First-principles data

r2SCAN+rVV10 run on tetragonal (P42/nmc) Hf0.5Zr0.5O2 with Si on 6.25% of the cation sites and Ce on 6.25% of the cation sites, stress-free, one quasi-random Hf14Zr14Si2Ce2O64 cell (remark: the tetragonal cell is distorted, and is tetragonal only on average) finished: Ce effective coordination number = 7.2, average bond length of Ce = 2.291 angstrom, O effective coordination number = 2.9, average bond length of O = 2.076 angstrom